Calculated properties

| formula | symmetry | system | method | remark | isotropic hyperfine parameter a for ³³S [MHz] | ³³S anisotropic hf interaction constant b (A_parallel = a_iso + 2b) [MHz] |
|---|---|---|---|---|---|---|
| w-AlN | - | S at the N position (SN), charge 0, spin 1/2, about Cs symmetry, nucleus: S with 4 Al at 2.21 to 2.31 Å, part of the defect, 2.31 Å from the atom with the most spin | DD-PBE0 on HSE06 geometries | the isotropic part lacks core polarization | -0.60 | 0.09 |
| zincblende GaP | F-43m, cubic | O–S defect pair (OP–SP), charge +1, spin 1/2, about Cs symmetry, nucleus: S with 4 Ga at 2.42 to 2.46 Å, part of the defect, 2.46 Å from the atom with the most spin | r²SCAN on HSE06 geometries | this charge is never the stable one; the isotropic part lacks core polarization | 27.8 | 4.18 |
| m-HfO2 | - | N–S defect pair (NO–SO), charge 0, spin 1/2, on the O site with 4 Hf at a mean 2.20 Å and the O site with 3 Hf at a mean 2.08 Å, about C1 symmetry, nucleus: S with 5 Hf at 2.43 to 3.07 Å, 1 N at 2.49 Å and 3 O at 2.62 to 2.72 Å, part of the defect, 2.49 Å from the atom with the most spin | PBEsol on HSE06 geometries | this charge is never the stable one; the isotropic part lacks core polarization | 55.8 | 39.9 |
| 4H-SiC | P63mc, hexagonal | B–S defect pair (BC–SC), 4H polytype, charge 0, spin 1/2, on the hexagonal site of C and the quasi-cubic site of C, about C1 symmetry, nucleus: S with 4 Si at 2.16 to 2.28 Å, part of the defect, 2.28 Å from the atom with the most spin | PBEsol on HSE06 geometries | probably depends on the cell's size; the isotropic part lacks core polarization | 51.6 | 1.51 |
| c-Si | - | S–Sb defect pair (SSi–SbSi), charge 0, spin 1/2, about C3v symmetry, nucleus: S with 3 Si at 2.31 Å, part of the defect, 2.31 Å from the atom with the most spin | DD-PBE0 on HSE06 geometries | the cell is far too small for this state; the isotropic part lacks core polarization | 123 | 2.26 |
| zincite (ZnO) | - | S–vacancy defect pair (SO–VO), charge +1, spin 1/2, about Cs symmetry, nucleus: S with 4 Zn at 2.24 to 2.30 Å, part of the defect, 2.24 Å from the atom with the most spin | HSE06 | this charge is never the stable one; the isotropic part lacks core polarization | 19.3 | 4.97 |